Calculated properties

1. CaIn2CrF6 [Pmmn]: HSE06 hybrid DFT maximum absolute local magnetic moment on Cr (atomic-sphere integration) 3.08 μ_B
2. CaCoRhGe2 [I-4m2]: HSE06 hybrid DFT maximum absolute local magnetic moment on Co (atomic-sphere integration) 1.63 μ_B
3. Ra2NbMoO6 [Fm-3m]: HSE06 hybrid DFT maximum absolute local magnetic moment on Mo (atomic-sphere integration) 1.66 μ_B
4. La3Al2MoO9 [P-3m1]: HSE06 hybrid DFT maximum absolute local magnetic moment on Mo (atomic-sphere integration) 1.51 μ_B
5. GaMo4Te4Se4 [F-43m]: HSE06 hybrid DFT maximum absolute local magnetic moment on Mo (atomic-sphere integration) 0.21 μ_B
6. Y7FeBr12 [P-1]: HSE06 hybrid DFT maximum absolute local magnetic moment on Fe (atomic-sphere integration) 1.46 μ_B, maximum absolute local magnetic moment on Y (atomic-sphere integration) 0.13 μ_B
7. NaTl3Mn2Br9 [P-3m1]: HSE06 hybrid DFT maximum absolute local magnetic moment on Mn (atomic-sphere integration) 4.29 μ_B
8. FeAu3O6 [C2/m]: HSE06 hybrid DFT maximum absolute local magnetic moment on Fe (atomic-sphere integration) 4.02 μ_B